Relaxed structures from a DFT study of interstitial H near the interface of SiO2 on 4H-SiC(1-100)

They can include metastable forms and reference structures, such as a clean host or a free molecule. Learned potentials proposed many of the starting structures, and made any amorphous part.

A periodic cell (C160H9O138Si224, charge -1), relaxed in HSE06:
531
Lattice="12.3112 10.0772 0 -12.3112 10.0772 0 -0.1149 0.7693 25.09" pbc="T T T"
Si -4.681 5.168 0.201
Si 4.533 5.28 0.184
C -4.54 7.073 0.21
C 7.77 7.074 0.199
C -7.699 7.193 0.166
C 4.611 7.194 0.157
H -9.268 10.028 0.188
H 3.023 10.021 0.171
Si -4.683 15.245 0.198
Si 4.531 15.357 0.188
Si 1.488 5.297 0.333
C 1.5 7.186 0.256
Si 1.481 15.373 0.331
C 1.493 17.263 0.253
Si -1.555 5.147 0.372
C -1.562 7.039 0.381
Si -1.563 15.225 0.374
C -1.568 17.116 0.383
Si 3.033 2.789 1.136
C -3.153 4.544 1.141
Si -9.25 7.762 1.144
Si -6.139 7.769 1.067
Si 6.173 7.766 1.056
Si -6.21 12.764 1.147
Si 6.102 12.771 1.147
Si 3.032 12.865 1.134
C -6.233 14.64 1.051
C -3.158 14.62 1.145
C 6.079 14.658 1.06
Si -3.121 2.698 1.24
Si -0.01 2.65 1.176
C -0.003 4.537 1.189
C 3.042 4.681 1.197
Si -3.09 7.756 1.213
Si -0.022 7.761 1.199
Si 3.071 7.763 1.158
Si 9.211 7.755 1.223
C -9.261 9.629 1.211
C -0.073 9.639 1.211
C 3.044 9.633 1.197
C -6.137 9.651 1.176
C -3.114 9.652 1.199
C 6.175 9.656 1.172
C 9.203 9.654 1.187
Si -0.012 12.727 1.175
Si -3.124 12.777 1.245
C -0.008 14.614 1.189
C 3.037 14.759 1.194
Si -0.03 17.838 1.199
C -0.069 19.717 1.209
C 1.536 2.088 2.042
Si -7.713 10.279 2.034
Si 4.589 10.288 2.024
C -7.756 12.176 2.012
C 1.534 12.166 2.041
C 4.555 12.188 2.005
C -1.562 2.082 2.084
Si -10.806 10.272 2.054
Si -4.641 10.266 2.104
Si -1.583 10.264 2.112
Si 1.507 10.271 2.054
Si 7.678 10.275 2.096
Si 10.727 10.263 2.11
C -4.675 12.159 2.079
C -1.565 12.158 2.085
C 7.638 12.171 2.071
C 6.159 7.085 2.811
Si -6.197 5.214 2.884
Si -3.127 5.21 2.927
Si 6.116 5.212 2.872
C -6.157 7.115 2.863
C 3.08 7.149 2.94
Si -3.135 15.306 2.931
C 3.058 17.215 2.928
Si -0.019 5.204 2.96
Si 3.059 5.268 2.961
C -3.098 7.107 2.96
C -0.017 7.103 2.955
Si -0.028 15.281 2.96
Si 3.049 15.327 2.959
C -3.118 17.195 2.969
C -0.024 17.18 2.954
Si -1.564 2.706 3.843
Si 1.52 2.71 3.823
C -4.663 4.592 3.808
C -1.577 4.594 3.823
C 1.52 4.598 3.849
C 4.592 4.595 3.811
Si -4.643 7.733 3.819
Si -1.556 7.731 3.844
Si 1.534 7.747 3.83
Si -7.703 7.75 3.79
Si 4.682 7.784 3.831
C -10.803 9.634 3.83
C -7.711 9.638 3.813
C 1.496 9.637 3.83
C 4.559 9.68 3.787
C 7.715 9.662 3.834
Si -7.736 12.788 3.804
Si -4.657 12.784 3.836
Si -1.568 12.784 3.843
Si 1.516 12.786 3.824
Si 4.582 12.777 3.806
Si 7.648 12.773 3.839
C -4.665 14.665 3.809
C -1.583 14.67 3.823
C 1.513 14.676 3.848
C 4.589 14.676 3.811
Si -1.575 17.808 3.843
Si 1.515 17.824 3.831
Si 7.598 7.767 3.856
C -4.639 9.621 3.857
C -1.574 9.619 3.864
C 10.75 9.622 3.863
Si -0.024 0.184 4.726
C -0.023 2.082 4.714
H 6.128 8.363 4.674
Si 6.128 10.196 4.705
Si -9.258 10.26 4.703
Si -6.184 10.263 4.713
Si -3.105 10.258 4.739
Si -0.029 10.261 4.726
Si 3.045 10.27 4.697
Si 9.217 10.268 4.734
C 6.115 12.141 4.692
C -9.263 12.154 4.704
C -6.196 12.153 4.694
C -3.108 12.153 4.722
C -0.028 12.159 4.714
C 3.042 12.166 4.706
C 9.21 12.165 4.724
Si -4.652 5.223 5.588
Si -1.573 5.226 5.6
Si 1.508 5.226 5.621
Si 4.582 5.219 5.591
C -7.71 7.122 5.576
C -4.642 7.116 5.595
C -1.565 7.115 5.616
C 1.505 7.119 5.614
C 4.558 7.087 5.602
C 7.707 7.085 5.617
Si -4.643 15.297 5.593
Si -1.573 15.302 5.601
Si 1.507 15.304 5.62
Si 4.592 15.301 5.585
C -1.556 17.191 5.616
C 1.516 17.198 5.613
Si 6.133 7.765 6.404
Si 6.125 12.77 6.448
Si -0.034 2.705 6.485
C -3.105 4.598 6.484
C -0.043 4.595 6.5
C 3.047 4.581 6.501
Si -6.176 7.743 6.474
Si -3.104 7.742 6.492
Si -0.031 7.741 6.503
Si 3.054 7.734 6.487
C -9.262 9.629 6.482
C -6.179 9.629 6.484
C -3.097 9.63 6.508
C -0.03 9.629 6.501
C 3.047 9.63 6.479
C 9.216 9.631 6.505
C 6.133 9.658 6.517
Si -9.271 12.776 6.474
Si -6.186 12.781 6.459
Si -3.098 12.778 6.494
Si -0.034 12.783 6.485
Si 3.042 12.785 6.471
Si 9.211 12.785 6.492
C -6.19 14.662 6.465
C -3.099 14.658 6.487
C -0.041 14.672 6.5
C 3.053 14.676 6.497
C 6.121 14.666 6.465
Si -3.097 17.814 6.494
Si -0.029 17.818 6.503
Si 3.061 17.818 6.483
C -0.028 19.706 6.501
C -7.722 12.151 7.326
C 4.585 12.16 7.325
C -1.559 2.088 7.397
C 1.496 2.074 7.358
Si -10.805 10.259 7.375
Si -7.721 10.258 7.353
Si -4.639 10.262 7.37
Si -1.558 10.264 7.396
Si 1.51 10.26 7.372
Si 4.591 10.263 7.356
Si 7.672 10.268 7.373
Si 10.75 10.265 7.394
C -4.647 12.153 7.352
C -1.559 12.16 7.397
C 1.496 12.156 7.357
C 7.669 12.162 7.352
C -6.167 7.115 8.244
C 6.145 7.123 8.225
Si -6.188 15.315 8.224
Si 6.122 15.299 8.229
Si -3.103 5.228 8.26
Si -0.051 5.225 8.28
Si 3.053 5.222 8.279
C -3.101 7.121 8.269
C -0.04 7.118 8.29
C 3.056 7.116 8.277
Si -3.102 15.305 8.259
Si -0.05 15.302 8.28
Si 3.054 15.3 8.28
C -3.094 17.197 8.273
C -0.036 17.195 8.29
C 3.063 17.194 8.271
Si 1.486 2.696 9.122
C -4.655 4.596 9.093
C 1.487 4.586 9.148
Si -7.688 7.731 9.139
Si -4.637 7.747 9.148
Si 4.629 7.73 9.127
Si 7.668 7.747 9.135
C -7.714 9.614 9.119
C -4.63 9.632 9.142
C 4.592 9.616 9.122
C 7.686 9.634 9.145
Si -7.717 12.784 9.072
Si -4.648 12.787 9.114
Si 1.487 12.773 9.122
Si 4.593 12.781 9.072
Si 7.664 12.785 9.113
C -4.656 14.673 9.091
C 1.489 14.664 9.147
Si -1.559 2.712 9.181
C -1.585 4.605 9.21
C 4.609 4.594 9.162
Si -1.581 7.747 9.182
Si 1.513 7.742 9.153
C -10.809 9.627 9.155
C -1.555 9.636 9.176
C 1.499 9.629 9.155
C 10.759 9.637 9.175
Si -1.559 12.789 9.181
C -1.583 14.681 9.21
C 4.608 14.671 9.165
Si -1.581 17.825 9.183
Si 1.513 17.819 9.151
C -9.258 12.122 9.905
C 3.052 12.122 9.905
C 6.109 12.147 9.949
Si -9.25 10.226 10.002
Si 3.06 10.224 10.003
Si -6.182 10.265 9.985
Si -3.094 10.275 10.04
Si 6.129 10.262 9.982
Si 9.217 10.273 10.04
C -6.202 12.147 9.95
C -3.116 12.157 10.014
C 9.196 12.157 10.015
C -0.014 2.096 10.104
Si -0.023 10.269 10.081
C -0.015 12.173 10.104
Si -0.023 20.346 10.081
Si -4.663 5.234 10.836
Si -4.663 15.314 10.832
Si 1.48 5.234 10.911
C -7.645 7.113 10.926
C -4.631 7.134 10.932
C 1.515 7.125 10.932
C 4.666 7.114 10.922
C 7.68 7.135 10.928
Si 1.481 15.311 10.911
C 1.518 17.202 10.929
Si 4.648 5.222 10.967
Si -1.597 5.256 11.013
C -1.603 7.15 10.991
Si -1.596 15.334 11.013
Si 4.648 15.296 10.971
C -1.6 17.227 10.992
Si -9.276 12.777 11.598
Si 3.034 12.775 11.598
C 3.033 4.587 11.732
Si -6.243 12.755 11.698
Si 6.068 12.752 11.697
C 3.033 14.663 11.733
C -3.193 4.565 11.777
Si 3.111 7.695 11.764
Si -6.136 7.806 11.823
Si -0.033 7.76 11.805
Si 6.176 7.805 11.819
C -9.236 9.568 11.786
C 3.073 9.567 11.788
C -6.173 9.68 11.752
C -3.09 9.697 11.831
C 6.139 9.68 11.751
C 9.223 9.697 11.832
Si -3.103 12.764 11.782
Si 9.208 12.763 11.782
C -6.104 14.626 11.843
C -3.193 14.643 11.775
C 6.207 14.625 11.845
Si -0.031 17.837 11.805
Si 3.11 17.772 11.766
Si -0.014 2.751 11.916
C -0.048 4.647 11.923
Si -3.139 7.821 11.866
C -0.02 9.625 11.881
Si -0.014 12.828 11.916
C -0.047 14.724 11.922
Si -3.14 17.897 11.863
C -0.018 19.702 11.881
C 1.615 2.051 12.643
Si -7.719 10.281 12.638
Si 4.592 10.279 12.637
C 1.614 12.128 12.644
C -7.797 12.171 12.578
C -4.709 12.201 12.624
C 4.515 12.17 12.577
C 7.603 12.2 12.624
C -1.577 2.088 12.705
Si -10.74 10.223 12.68
Si 1.571 10.222 12.68
Si -4.663 10.335 12.658
Si 7.648 10.334 12.657
C -1.577 12.165 12.705
Si -1.55 10.294 12.783
Si 10.762 10.293 12.784
O -3.619 4.943 13.13
O -3.618 15.019 13.129
O 3.28 6.923 13.218
O 3.28 16.999 13.219
O -0.082 7.099 13.306
O -0.075 17.177 13.306
Si 2.985 5.334 13.433
Si 2.985 15.41 13.434
O -5.927 7.51 13.454
O 6.385 7.509 13.451
O -3.343 7.571 13.499
Si -5.159 14.524 13.501
Si 7.152 14.521 13.503
O -3.341 17.647 13.497
Si 0.079 5.505 13.607
Si 0.08 15.582 13.607
H -1.645 2.478 13.729
H -1.645 12.556 13.729
O 2.121 2.526 13.924
O 2.122 12.603 13.925
O -4.998 12.913 13.862
O 7.314 12.912 13.863
H -7.679 9.833 14.044
H 4.631 9.832 14.044
Si -8.551 12.858 14.108
Si 3.761 12.857 14.107
O 1.561 5.249 14.179
O -10.577 9.721 14.213
O -4.703 9.733 14.174
O 1.729 9.722 14.215
O 7.609 9.732 14.174
O 1.562 15.324 14.181
O 3.995 4.404 14.311
Si -4.656 8.107 14.323
Si 7.656 8.106 14.32
O 3.996 14.48 14.311
O -1.49 9.838 14.361
O 10.825 9.839 14.362
O -5.681 5.118 14.839
O -0.917 5.092 14.809
O -5.681 15.196 14.839
O -0.917 15.167 14.807
O -8.12 12.168 15.477
O 4.192 12.167 15.477
O 2.794 7.747 15.741
Si 1.765 9.007 15.658
O 2.796 17.825 15.742
Si 1.768 19.085 15.657
O -4.654 7.837 15.918
O 7.659 7.835 15.916
Si -1.123 9.422 15.886
Si -1.121 19.5 15.887
O 0.24 8.537 15.957
O 0.242 18.616 15.957
Si -0.964 4.685 16.371
Si -0.966 14.762 16.37
Si -6.202 15.242 16.362
Si 6.11 15.241 16.363
O -1.281 3.101 16.455
O -7.23 6.414 16.453
O 5.078 6.414 16.452
O -1.283 13.178 16.456
O -2.351 8.686 16.603
O -2.349 18.762 16.602
O -10.016 10.102 16.742
O 2.292 10.101 16.744
Si -8.318 7.532 16.826
Si 3.991 7.532 16.826
O -0.796 10.703 16.796
O 11.517 10.703 16.798
Si -8.108 12.92 16.909
Si 4.202 12.919 16.908
O -6.821 13.868 16.947
O 5.489 13.869 16.948
O 2.962 3.856 17.108
O 0.459 4.928 17.143
O -2.173 5.449 17.102
O -7.677 9.028 17.082
O 4.632 9.028 17.081
O 2.96 13.933 17.106
O 0.457 15.006 17.141
O -2.175 15.527 17.098
O -4.876 5.268 17.23
Si -3.803 8.359 17.232
Si 8.51 8.359 17.23
O -4.878 15.348 17.231
Si -0.608 2.04 17.472
Si -0.609 12.116 17.471
O 0.941 2.426 17.717
Si -8.708 10.153 17.708
Si 3.601 10.152 17.709
O 0.939 12.504 17.715
Si 1.539 3.926 17.846
Si 1.538 14.004 17.844
O -8.115 11.648 17.916
O 4.193 11.648 17.917
Si -3.514 5.533 18.001
O -4.527 9.64 17.968
O 7.786 9.641 17.965
Si -3.514 15.611 18
O 3.262 7.115 18.215
O 3.265 17.192 18.216
O -3.64 7.142 18.324
O -3.639 17.219 18.323
O -1.271 2.151 18.931
O -1.27 12.224 18.932
O -3.446 4.37 19.145
O -3.444 14.445 19.14
O -9.105 9.605 19.18
O 3.204 9.605 19.181
O 1.811 4.333 19.383
O 1.81 14.41 19.38
Si -4.297 10.208 19.505
Si 8.015 10.208 19.504
Si -8.968 8.029 19.553
Si 3.342 8.028 19.554
O -2.728 9.796 19.643
O 9.585 9.798 19.64
O -4.429 11.869 19.783
O 7.882 11.87 19.783
O -7.493 7.78 20.148
O 4.819 7.778 20.145
Si -3.765 13.337 20.313
Si 8.546 13.336 20.315
O -0.609 8.184 20.365
O -0.606 18.262 20.356
Si -1.035 2.179 20.533
O 2.086 7.636 20.461
O -5.306 9.322 20.471
O 7.006 9.322 20.467
Si -1.036 12.256 20.533
O 2.088 17.712 20.461
Si -1.641 9.389 20.763
Si -1.637 19.467 20.758
Si 1.207 4.353 20.881
Si 1.207 14.431 20.879
O 0.188 3.107 21.017
O 11.529 10.741 21.049
O 0.188 13.184 21.016
O -2.414 2.81 21.087
O 0.405 5.759 21.055
Si 0.622 7.367 21.079
Si -6.206 8.076 21.075
Si 6.104 8.077 21.074
O -0.787 10.742 21.055
O -2.414 12.888 21.086
O 0.404 15.837 21.052
Si 0.622 17.444 21.074
O -5.382 6.687 21.252
O 6.929 6.688 21.252
O -4.535 14.273 21.429
O 7.777 14.271 21.434
O 2.429 4.154 21.958
O -2.628 8.979 21.963
O 9.692 8.976 21.96
O 2.429 14.236 21.955
Si -4.515 5.656 22.172
Si -4.512 15.735 22.17
O -3.071 16.51 22.348
O -3.076 6.434 22.356
O -6.832 8.352 22.53
O 5.476 8.359 22.525
O 0.639 7.908 22.585
O 0.636 17.988 22.58
Si -2.934 7.893 23.086
O -9.373 8.979 23.139
O 2.936 8.991 23.133
Si -2.931 17.968 23.083
Si 2.74 4.515 23.508
Si 2.738 14.595 23.506
Si -7.836 8.933 23.631
Si 4.473 8.94 23.629
O -4.994 5.475 23.722
Si 1.413 8.8 23.669
O -11.544 10.307 23.703
O 0.76 10.305 23.704
O -4.988 15.548 23.718
Si 1.409 18.876 23.666
O 4.09 5.422 23.763
O -7.335 10.492 23.755
O 4.979 10.499 23.75
O 4.088 15.504 23.766
O 1.457 5.427 23.923
O -4.307 8.237 23.925
O 8.006 8.233 23.914
O -1.818 10.949 23.916
O -4.658 10.975 23.883
O 7.655 10.983 23.877
O 10.501 10.954 23.906
O 1.455 15.508 23.92
H -1.619 5.505 24.05
O -1.662 8.115 24.066
H -1.626 15.58 24.053
O -1.661 18.191 24.067
Si -0.327 1.04 24.586
O 2.858 3.269 24.579
Si -0.329 11.115 24.589
Si -6.133 11.19 24.576
Si 6.18 11.197 24.575
Si -3.238 11.286 24.628
Si 9.078 11.286 24.621
O 2.854 13.349 24.575
O -0.088 2.656 24.786
O -0.094 12.732 24.786
O -6.349 12.795 24.76
O 5.966 12.806 24.758
O -3.229 12.905 24.835
O 9.092 12.907 24.829
